r²SCAN+rVV10 predicts that PtSe4W in P312 has a volume of 21.3 Å³/atom.
DFT (r2SCAN) predicts that O7SrW2 in P1 has a volume of 14.3 Å³/atom.
r²SCANh gives K2Mg3Pb2 in Ibam a volume of 30.1 Å³/atom.
r²SCAN+rVV10 gives CoCu9O5 in P2/c a volume of 12.6 Å³/atom.